Simulation summary

r²SCAN predicts that the (0001) face of Mg2Sc2Ag3 in R-3m, #166 (7.1 Å thick layer) (remark: doubtful) has an E_vac − EF of 3.72 eV.
r²SCAN gives the point defect Au_Bi^0 in Au2Ag2SnBi in I4mm, #107 (cell size N_atoms = 30) an electronic density of states near the Fermi level (within about 0.4 eV) of 0.339 states/eV per atom.
r²SCAN predicts that LaPt2Ga in P63/mmc, #194 has a formation enthalpy of -1.08 eV atom⁻¹.
HSE03+SOC gives a sheet of NbNi2Te2Se in P21/m, #11 (thickness of 2 layers) an E_vac − EF of 4.92 eV.
PET-OMat-S (machine-learned potential) predicts that the (110) face of Fe3Pt2Ni in P4/mmm, #123 (3.7 Å thick layer) has a surface formation energy of 2.18 J/m².
r²SCAN gives the (001) surface of VGe2O6 in C2/c (7.8 Å film) an electronic density of states near the Fermi level (within about 0.2 eV) of 0.238 states/eV per atom, a spin polarization P close to the Fermi level of 100 % and a largest local spin magnetic moment μ_spin of 1.576 Bohr magnetons.
optPBE-vdW predicts that the (100) surface of Nb5W2 in I4/mmm (8.0 Å film) (remark: doubtful: it includes the strain energy of another functional's geometry) has a surface formation energy of 2.90 J/m².
r²SCAN predicts that the (11-20) face of MgCdSeTe in R3m, #160 (4.4 Å thick layer) has a calculated band gap of 2.97 eV.
PBEsol gives the point defect P_C (next to 5 Nb) in TiNbCN in P-6m2, #187 (with 16.7% phosphorus) an electronic density of states near the Fermi level (within about 0.4 eV) of 0.475 states/eV per atom.
PBEsol gives Ag substituting for Ta in TaIrSi in Pnma (12.5% Ag) an electronic density of states near the Fermi level (within about 0.4 eV) of 0.414 states/eV per atom.
WC predicts that Cl substituting for O (site 3 of 6) in Ca7CuPt2O12 in C2 (1 in 24) has a net spin magnetisation per cell of 0.999 Bohr magnetons and a largest local spin magnetic moment μ_spin of 0.498 Bohr magnetons.
SCAN predicts that the (100) surface of SrMgGe in Pnma (3.9 Å film) (remark: doubtful: it includes the strain energy of another functional's geometry) has a surface formation energy of 0.92 J/m².
HSE06 predicts that the point defect Au_Hg in Pd5HgP in P4/mmm, #123 (substituted fraction x = 1/4) has an electronic density of states near the Fermi level (within about 0.4 eV) of 0.309 states/eV per atom.
r2SCAN-L gives Ni5SiSe2 in I4/mmm an electronic density of states near the Fermi level (within about 0.4 eV) of 0.579 states/eV per atom.
r²SCAN gives the (001) face of Ti2Te in I4/mmm, #139 (13.1 Å thick layer) an E_vac − EF of 3.99 eV.
HSE06 predicts that the point defect Li_Cu in chalcopyrite CuAlS2 (substituted fraction x = 1/10) has a ΔE_sub of -1.72 eV.